DFT results

compound  symmetry  system  method  result
NbTa  Cmmm  -  MACE-MPA-0 (machine-learned potential)  enthalpy of formation -0.01 eV atom⁻¹
RuAgF6  P-31c, no. 163  at 20 GPa  r²SCAN  effective mass of electrons 1.81 m0
L1₂-ordered Pt3Ag  -  +1.5% uniaxial strain along [111]  PET-MAD-S 1.6 (machine-learned potential)  strain energy 1.840 meV atom⁻¹; stress along the uniaxial loading direction (positive for tension) 2.444 GPa
MgBeZn2Te4  P3m1  -  PBEsol  static k value 9.7
WCoNiCu  Pmmm, no. 47  -  HSE06  enthalpy of formation 0.60 eV atom⁻¹
SrPbHf2O6  Imm2  -1.5% biaxial strain in the (100) plane  PBEsol  calculated VBM–CBM gap 3.45 eV
Pd2NiSb4  R-3m, no. 166  -  r2SCAN+rVV10  enthalpy of formation -0.22 eV atom⁻¹
Zr2RhCo  R-3m  -  HSE06  calculated VBM–CBM gap 0.00 eV